Simulation summary

Task: estimate the r2SCAN meta-GGA result for V at the Mo Σ3 (111) symmetric tilt GB with [11̄0] tilt axis (bcc) (one solute per 0.69 nm² of GB, occupying the Mo site that is most compressed) (remark: this method missed its lab check).
Answer: impurity segregation energy with respect to the substitutional position in bulk Mo (negative = attractive) -0.01 eV